First-principles data

BiLa4SbO4 in Cmmm by DFT-HSE06 → formation energy -2.8 eV atom⁻¹
In3Al2P4Sb in R3m by DFT (LDA) → DOS within ~0.2 eV of EF 0.077 states/eV per atom